Simulation summary

Within DFT-PBE, Al2CeO6Pb (space group R32, #155) (-3.6% biaxial (0001) strain at constant perpendicular cell length) is found to have an average nearest-neighbor distance ⟨d_NN⟩ of 1.968 Å, a shortest bond length from Ce to its first coordination sphere of 2.265 Å and a first-shell Ce bond distance (max.) of 2.265 Å.
Within DFT-PBEsol, MgO5Sn2 (space group Cmcm, #63) (in the MgBi2O5 lattice) is found to have an average nearest-neighbor distance ⟨d_NN⟩ of 2.121 Å and a mean distance between the tin site and the 6 closest atoms of 2.177 Å.
Within DFT-PBE, AsInNSb (space group P3m1, #156) (in the InGaNAs lattice) is found to have an average nearest-neighbor distance ⟨d_NN⟩ of 2.270 Å and a mean distance between the antimony site and the 3 closest atoms of 2.182 Å.
10H-SZn (+1.6% biaxial (0001) strain at constant perpendicular cell length) was studied in DFT-r2SCAN, where its average nearest-neighbor distance ⟨d_NN⟩ equals 2.350 Å, its shortest bond length from S to its first coordination sphere equals 2.348 Å and its first-shell S bond distance (max.) equals 2.362 Å.
ordered AlSb0.75As0.25 (space group P-43m, #215) (in the Ga4Sb3As lattice) was studied in DFT-PBE, where its average nearest-neighbor distance ⟨d_NN⟩ equals 2.592 Å and its mean distance between the aluminum site and the 4 closest atoms equals 2.644 Å.
orthorhombic La2O7Ti2 (space group Cmc21, #36) (-2.25% biaxial (001) strain at constant perpendicular cell length) was studied in DFT-PBE, where its average nearest-neighbor distance ⟨d_NN⟩ equals 1.963 Å, its shortest bond length from La to its first coordination sphere equals 2.383 Å and its first-shell La bond distance (max.) equals 2.811 Å.
Within DFT-PBE, AuCoP2Ti2 (space group Pmn21, #31) (in the Mn2CoAuP2 lattice) is found to have an average nearest-neighbor distance ⟨d_NN⟩ of 2.376 Å and a mean distance between the Ti site and its first-shell neighbors of 2.819 Å.
Within DFT-PBEsol, an atomically thin sheet of SeTeW is found to have an average nearest-neighbor distance ⟨d_NN⟩ of 2.586 Å, a separation of the outermost nuclei along the surface normal of 3.771 Å, a lattice parameter along the a axis of 3.383 Å, a unit-cell parameter b of 5.834 Å and a mean distance between the selenium site and the 3 closest atoms of 2.528 Å.
Within DFT-PBEsol, AgLuV (space group Fmm2, #42) (in the LuVCd lattice) is found to have an average nearest-neighbor distance ⟨d_NN⟩ of 2.897 Å and a mean distance between the silver site and the 14 closest atoms of 3.173 Å.
Within DFT-PBEsol, HgZnSeTe (space group P3m1) (on the lattice of CdZnSeTe) is found to have an average nearest-neighbor distance ⟨d_NN⟩ of 2.538 Å and a mean distance between the mercury site and the 4 closest atoms of 2.689 Å.
Within DFT-PBEsol, Se (space group Pmma, #51) (+2.4% biaxial (100) strain at constant perpendicular cell length) is found to have an average nearest-neighbor distance ⟨d_NN⟩ of 2.659 Å, a shortest bond length from Se to its first coordination sphere of 2.659 Å and a first-shell Se bond distance (max.) of 3.029 Å.
HfNi3Sn3Ti2 (space group Imm2, #44) (under uniaxial strain of +1.6% in the [001] direction, other dimensions fixed) was studied in DFT-PBE, where its average nearest-neighbor distance ⟨d_NN⟩ equals 2.584 Å, its shortest bond length from Ni to its first coordination sphere equals 2.566 Å and its first-shell Ni bond distance (max.) equals 2.674 Å.
Within DFT-PBE, C2HfSi (space group P3m1, #156) (-1.5% biaxial (11-20) strain at constant perpendicular cell length) is found to have an average nearest-neighbor distance ⟨d_NN⟩ of 1.962 Å, a shortest bond length from C to its first coordination sphere of 1.838 Å and a first-shell C bond distance (max.) of 2.206 Å.
Within DFT-PBEsol, an atomically thin sheet of Bi2S3 (in the Bi2Se3 lattice) is found to have an average nearest-neighbor distance ⟨d_NN⟩ of 2.789 Å, a separation of the outermost nuclei along the surface normal of 6.360 Å and a mean distance between the S site and its first-shell neighbors of 2.860 Å.
Within DFT-PBE, Cd3Pb (space group R-3m, #166) (remark: doubtful) is found to have an average nearest-neighbor distance ⟨d_NN⟩ of 3.135 Å, a lattice parameter along the a axis of 3.420 Å and a cell length c of 30.27 Å.
Within rev-vdW-DF2, BN2Sb (space group P-6m2, #187) (in the AlBN2 lattice) is found to have an average nearest-neighbor distance ⟨d_NN⟩ of 1.659 Å and a mean distance between the antimony site and the 3 closest atoms of 1.659 Å.
Within DFT-r2SCAN, Ru (+2.25% biaxial (0001) strain at constant perpendicular cell length) is found to have an average nearest-neighbor distance ⟨d_NN⟩ of 2.667 Å, a shortest bond length from Ru to its first coordination sphere of 2.667 Å and a first-shell Ru bond distance (max.) of 2.766 Å.
An atomically thin sheet of S2Ta was studied in DFT-PBEsol, where its average nearest-neighbor distance ⟨d_NN⟩ equals 2.458 Å, its separation of the outermost nuclei along the surface normal equals 3.063 Å, its lattice parameter along the a axis equals 3.329 Å and its mean distance between the tantalum site and the 6 closest atoms equals 2.458 Å.
Within DFT-r2SCAN, C2Ge2Si3Sn (space group Pm, #6) (+1.6% biaxial (010) strain at constant perpendicular cell length) is found to have an average nearest-neighbor distance ⟨d_NN⟩ of 2.063 Å, a shortest bond length from Sn to its first coordination sphere of 2.246 Å and a first-shell Sn bond distance (max.) of 2.277 Å.
Sr2AsH (space group P4/mmm) (-3% biaxial strain in the (001) plane, other dimensions held) was studied in DFT-PBE, where its average nearest-neighbor distance ⟨d_NN⟩ equals 2.658 Å, its shortest bond length from As to its first coordination sphere equals 3.216 Å and its first-shell As bond distance (max.) equals 3.216 Å.
Within DFT-PBEsol, cubic O3PbZr is found to have an average nearest-neighbor distance ⟨d_NN⟩ of 2.238 Å, a lattice parameter along the a axis of 4.134 Å and a mean distance between the zirconium site and the 6 closest atoms of 2.067 Å. Experiment gives it a = 4.16 Å (cubic perovskite, paraelectric, 523 K).
Within PBE+D3(BJ), GaS (space group P63mc, #186) (+1.12% shear, axes [1-100] and [11-20]) is found to have an average nearest-neighbor distance ⟨d_NN⟩ of 2.338 Å, a shortest bond length from S to its first coordination sphere of 2.338 Å and a first-shell S bond distance (max.) of 2.345 Å.
skutterudite EuOs4Sb12 (under uniaxial strain of +3% in the [111] direction, other dimensions fixed) was studied in DFT-PBE, where its average nearest-neighbor distance ⟨d_NN⟩ equals 2.723 Å, its shortest bond length from Sb to its first coordination sphere equals 2.670 Å and its first-shell Sb bond distance (max.) equals 3.070 Å.
HfS2Te2W (space group P-6m2, #187) (-3% biaxial (0001) strain at constant perpendicular cell length) was studied in rev-vdW-DF2, where its average nearest-neighbor distance ⟨d_NN⟩ equals 2.633 Å, its shortest bond length from Hf to its first coordination sphere equals 2.535 Å and its first-shell Hf bond distance (max.) equals 2.535 Å.
Rb4PtNiH4 (space group P4/mmm) (on the lattice of K4PtNiH4) was studied in DFT-PBEsol, where its average nearest-neighbor distance ⟨d_NN⟩ equals 2.053 Å and its mean distance between the Rb site and its first-shell neighbors equals 2.985 Å.
Within DFT-r2SCAN, IrPt (space group R-3m, #166) (+3% biaxial (10-10) strain at constant perpendicular cell length) is found to have an average nearest-neighbor distance ⟨d_NN⟩ of 2.788 Å, a shortest bond length from Ir to its first coordination sphere of 2.788 Å and a first-shell Ir bond distance (max.) of 2.850 Å.
Within DFT-PBE, CoGe2Ni (space group Pmn21, #31) (+2% biaxial (001) strain at constant perpendicular cell length) is found to have an average nearest-neighbor distance ⟨d_NN⟩ of 2.366 Å, a shortest bond length from Ni to its first coordination sphere of 2.354 Å and a first-shell Ni bond distance (max.) of 2.912 Å.
GaMgN4ScSn (space group Pm, #6) (+3.6% biaxial (100) strain at constant perpendicular cell length) was studied in DFT-PBEsol, where its average nearest-neighbor distance ⟨d_NN⟩ equals 2.057 Å, its shortest bond length from N to its first coordination sphere equals 1.959 Å and its first-shell N bond distance (max.) equals 2.204 Å.
rhombohedral perovskite GaLaO3 (+2.4% biaxial (0001) strain at constant perpendicular cell length) was studied in DFT-PBE, where its average nearest-neighbor distance ⟨d_NN⟩ equals 2.122 Å, its shortest bond length from La to its first coordination sphere equals 2.437 Å and its first-shell La bond distance (max.) equals 2.437 Å.
Within PBE+D3(BJ), NbS4Sn (space group P2/m, #10) (in the VSnS4 lattice) is found to have an average nearest-neighbor distance ⟨d_NN⟩ of 2.473 Å and a mean distance between the niobium site and the 6 closest atoms of 2.462 Å.
CGePbTe (space group P3m1, #156) (in the PbGeCSe lattice) was studied in rev-vdW-DF2, where its average nearest-neighbor distance ⟨d_NN⟩ equals 2.257 Å and its mean distance between the Te site and its first-shell neighbors equals 2.703 Å.
Within DFT-PBEsol, CdHg2Se4Sn (space group Pmmm, #47) (-4.5% biaxial (001) strain at constant perpendicular cell length) is found to have an average nearest-neighbor distance ⟨d_NN⟩ of 2.732 Å, a shortest bond length from Se to its first coordination sphere of 2.732 Å and a first-shell Se bond distance (max.) of 2.830 Å.